Al₃SbTe₃ [Cm], (010) surface; r2SCAN+rVV10; specific surface energy: 0.71 J/m²
Ca3GeSe2S2 [Cm]; r2SCAN+rVV10; volumetric mass density: 3.55 g/cm³; energy relative to the most stable decomposition products: 42 meV atom⁻¹; cohesive energy (E_coh): 4.63 eV per atom